First-principles data

| Formula | Space group | System | Theory | Specific surface energy [J m⁻²] |
|---|---|---|---|---|
| orthorhombic ordered HgSe₀.₂₅S₀.₇₅(010) surface | Pmn2₁, no. 31 | outermost layer Hg₂S₂, subsurface Hg₂SeS | r2SCAN+rVV10 | 0.32 |
| orthorhombic CuNi(001) surface | Pmmn, no. 59 | outermost layer Cu, subsurface Ni | DFT-r2SCAN | 1.95 |
| monoclinic ordered Hf₀.₅Ti₀.₅S₂(100) surface | C2/m, no. 12 | outermost layer 2 S, subsurface HfTi | r2SCAN+rVV10 | 0.17 |
| tetragonal VTa₉O₂₅(120) surface | I4̄, no. 82 | outermost layer O, subsurface O, O and O | DFT-r2SCAN | 1.46 |
| cubic WTi(111) surface | Fd3̄m, no. 227 | outermost layer Ti, subsurface W | DFT-r2SCAN | 2.48 |
| LaAu2Si2 | I4/mmm | (103) surface, ending in Au over Si | DFT-r2SCAN | 0.89 |
| tetragonal Al₄GaCuSe₈(103) surface | P4̄2m, no. 111 | outermost layer half a plane of CuGa, subsurface 2 Se | DFT-r2SCAN | 0.61 |
| MgHg4Te5 | I-4m2 | (1110) surface, ending in MgHg4Te5 over MgHg4Te5 | r2SCAN+rVV10 | 0.30 |
| L21 TiCo₂Si(111) surface | - | outermost layer half a plane of Ti, subsurface Co | DFT-r2SCAN | 3.08 |
| cubic PbAgLi₂(110) surface | F4̄3m, no. 216 | outermost layer PbAgLi2, subsurface PbAgLi2 | DFT-r2SCAN | 0.65 |
| orthorhombic BiAu₂Sr₂(041) surface | Cmmm, no. 65 | outermost layer Au, subsurface Sr₂Bi | r2SCAN+rVV10 | 0.69 |
| monoclinic Ti₆C₃N₂(101̄) surface | C2/m, no. 12 | outermost layer Ti, subsurface Ti₄C₃N₂ | DFT-r2SCAN | 1.94 |
| rhombohedral RuNi₃La₂(011̄2) surface | R3̄m, no. 166 | outermost layer half a plane of Ni, subsurface La | DFT-r2SCAN | 1.32 |
| orthorhombic SrBr₂(101) surface | Pnma, no. 62 | outermost layer half a plane of Br, subsurface Sr | r2SCAN+rVV10 | 0.25 |
| rhombohedral Al₄Hf₃C₆(101̄1) surface | R3̄m, no. 166 | outermost layer C, subsurface Hf and Al | DFT-r2SCAN | 2.73 |
| monoclinic Mo₂YCsO₈(101) surface | P2/c, no. 13 | outermost layer O, subsurface O and 2 O | DFT-r2SCAN | 0.39 |
| orthorhombic Al₂Ru₃B₂(111) surface | Cmmm, no. 65 | outermost layer B, subsurface Ru | DFT-r2SCAN | 1.61 |
| tetragonal LaSF(100) surface | P4/nmm, no. 129 | outermost layer half a plane of LaSF, subsurface LaSF | DFT-r2SCAN | 0.94 |
| monoclinic CsUO₅SeCl(001) surface | P2₁/c, no. 14 | outermost layer O, subsurface Cs | DFT-r2SCAN | 0.12 |
| tetragonal ordered CoGa₀.₅Al₀.₅(001) surface | P4/mmm, no. 123 | outermost layer half a plane of Co, subsurface GaAl | DFT-r2SCAN | 2.60 |
| CdSbS2Br | C2/m | (101) surface, ending in S over S and Br | DFT-r2SCAN | 0.19 |
| orthorhombic In₆ZrSc₅(123) surface | Immm, no. 71 | outermost layer In6ZrSc5, subsurface In6ZrSc5 | DFT-r2SCAN | 1.12 |
| orthorhombic InBF₄(100) surface | Pnma, no. 62 | outermost layer F (out of BF), subsurface B (out of BF) and 2 F | DFT-r2SCAN | 0.15 |
| orthorhombic Gd₂SrO₄(100) surface | Pnma, no. 62 | outermost layer half a plane of Sr, subsurface O, O and Gd | DFT-r2SCAN | 1.08 |
| tetragonal VSiO₉P₂(100) surface | P4/ncc, no. 130 | outermost layer half a plane of O, subsurface P, half a plane of O, O, O, VSiO, O, O, 2 O, P, P, 2 O and O | r2SCAN+U | 0.85 |
| orthorhombic VBiCaO₅(010) surface | Pbca, no. 61 | outermost layer O, subsurface Ca | DFT-r2SCAN | 1.01 |
| tetragonal ZnErAsO(102) surface | P4/nmm, no. 129 | outermost layer ZnO, subsurface As | DFT-r2SCAN | 0.77 |
| cubic ZrBa₆O₈(111) surface | Fm3̄m, no. 225 | outermost layer half a plane of Ba, subsurface O | DFT-r2SCAN | 0.70 |
| MnPd2As | Fm-3m | (110) surface, ending in MnPd2As over MnPd2As | DFT-r2SCAN | 0.90 |
| monoclinic SrBON(001) surface | P2₁/c, no. 14 | outermost layer O, subsurface O and Sr₂B₂N | DFT-r2SCAN | 0.89 |
| monoclinic NiZr₂P(101̄) surface | P2₁/m, no. 11 | outermost layer NiP, subsurface 2 Zr | DFT-r2SCAN | 1.81 |
| hexagonal AlY₄N₃(101̄2) surface | P6₃/mmc, no. 194 | outermost layer half a plane of Y, subsurface N, Al, half a plane of Y, YN, half a plane of Y, Y, 2 N, N, Al, Y, half a plane of Y and YN | DFT-r2SCAN | 1.44 |